DFT results

ωB97X-D3(BJ) gives gaseous HNSi⁺ (doublet, cation of: iminosilylene) a N-Si internuclear distance of 1.647 angstrom, a N-H internuclear distance of 1.018 angstrom and a H–N–Si angle of 180 deg.